Simulation summary

According to LDA on r2SCAN+rVV10 geometries, the (100) 180° DW in polar Pca21-phase ZrO2 (with the tetragonal pattern kept and the polar layers shifted by half a cell, strained across the polar axis by -1.5% along a and 0% along b) (remark: not checked against measurements) has a wall energy of 317.6 mJ/m².

At the optB88-vdW//rev-vdW-DF2 level, CH3NH2_ads on ruthenium (10-11) (remark: the same calculation in rev-vdW-DF2 missed its lab check) shows an adsorption energy (negative if bound) of -1.44 eV and a formation energy (against CH4(g), NH3(g) and H2(g)) of -0.41 eV.

At the hybrid DFT (HSE06) level, Si on Al's site next to a vacancy of O in alpha-Al2O3 (space group R-3c) (charge -2, spin 1/2, about C1 symmetry, nucleus: Al with 5 O at 1.88 to 2.06 Å, 2.29 Å from the atom with the most spin) shows a quadrupole coupling eQVzz/h of ²⁷Al of -18.5 MHz, a field-gradient asymmetry η of 0.20, a net spin on the atom (in its Voronoi cell) of 0.036 electrons, a net s spin on the atom (in its PAW sphere) of 0.003 electrons, a net p spin on the atom (in its PAW sphere) of 0.004 electrons and a net d spin on the atom (in its PAW sphere) of 0.003 electrons.

At the ωB97X-D3(BJ) level, gaseous HCNH⁻ (singlet, anion of: iminomethyl radical) shows a harmonic wavenumber (mode 1 of 6 in ascending order) of 1186 cm-1, a harmonic wavenumber (mode 2 of 6 in ascending order) of 1198 cm-1, a harmonic wavenumber (mode 3 of 6 in ascending order) of 1408 cm-1, a harmonic wavenumber (mode 4 of 6 in ascending order) of 1511 cm-1, a harmonic wavenumber (mode 5 of 6 in ascending order) of 2580 cm-1 and a harmonic wavenumber (mode 6 of 6 in ascending order) of 3306 cm-1.

According to PBEsol on r2SCAN geometries, an added Cu atom in a-SiCN:H (H content 39 at.%) (charge 0, mean over cells) (remark: not checked against measurements; the glass is a bond-switching model) has a barrier to migrate 10 Å from its lowest site of 1.48 eV.

At the r2SCAN+rVV10 level, Hf0.5Zr0.5O2 in the polar orthorhombic (Pca2₁) phase with anion-site N (3.12%) and compensating vacancies on 1.56% of the O sites ((001) film at +2% biaxial strain, one quasi-random Hf16Zr16O61N2 cell) (remark: not checked against measurements) shows a lattice constant a of 5.352 Å, a lattice constant b of 5.142 Å and a lattice constant c of 5.023 Å.

According to DFT (LDA), rock salt AlN with Sc on 27.1% of the cation sites (stress-free, one quasi-random Al35Sc13N48 cell) has a lattice constant a of 4.146 Å.

At the LAK on r2SCAN geometries level, an In atom (neighbours O at 2.06, 2.10, 2.15, 2.19 and 2.21 Å; nearest metal Ga at 2.99 Å; 2.48 Å from the defect) at an O vacancy (charge +1; the missing O was bonded to 1 In, 1 Ga and 1 Zn; nearest metals Zn at 1.7 Å, Ga at 2.1 Å, In at 2.5 Å, Ga at 3.2 Å and Ga at 3.5 Å) in non-crystalline InGaZnO4 formed by cooling at 270 kelvin per picosecond (remark: a learned potential made the glass; this form is never the stable one in HSE06) shows a net s spin on the atom (in its PAW sphere) of 0.001 electrons, a net p spin on the atom (in its PAW sphere) of 0.004 electrons and a net d spin on the atom (in its PAW sphere) of 0.006 electrons.

According to DFT (r2SCAN), a N interstitial defect (N_i) in α-quartz SiO2 (space group P3221, #154) (in its lowest form at each charge) (remark: not checked against measurements) has a relaxation volume (charge -1, Fermi level at the valence band top) of -0.7 Å³, a relaxation volume (charge -1, Fermi level at the conduction band bottom) of -15.6 Å³, a slope of the formation energy with tensile biaxial strain in the (001) plane (charge -1, Fermi level at the valence band top) of -31 meV/%, a slope of the formation energy with tensile strain under uniaxial stress along [100] (charge -1, Fermi level at the valence band top, minimum over orientations) of -67 meV/% and a slope of the formation energy with tensile strain under uniaxial stress along [100] (charge -1, Fermi level at the valence band top, maximum over orientations) of 18 meV/%.

According to DD-PBE0 on HSE06 geometries, Fe replacing Ga (Fe_Ga) in β-Ga2O3 (space group C2/m, #12) (charge +1, spin 2, on the Ga site with 6 O at a mean 2.00 Å, about C1 symmetry, nucleus: O with 3 Ga at 1.86 to 2.04 Å and 1 Fe at 2.16 Å, 2.16 Å from the atom with the most spin) (remark: the ground state is unsure) has an isotropic ¹⁷O hyperfine coupling a of -12.3 MHz, an axial ¹⁷O hyperfine coupling b (A∥ = a + 2b) of -4.04 MHz, a quadrupole coupling eQVzz/h of ¹⁷O of -2.36 MHz and a net spin on the atom (in its Voronoi cell) of 0.085 electrons.

At the hybrid DFT (HSE06) level, interstitial Mg in h-BN (space group P63/mmc) (remark: this charge state isn't settled) shows a distance from the Mg atom to its nearest neighbour, N (charge -1) of 2.07 Å.

At the hybrid DFT (HSE06) level, Fe_Ga accompanied by added H near the interface of an a-SiO2 layer on a-InGaZnO4 (model #2) (4.1 Å into the amorphous InGaZnO4 from interface 1) (remark: one site in one model; this method missed its lab check) shows an isotropic Fe-57 hyperfine coupling of the atom with the most spin (charge state +1) of -22.0 MHz.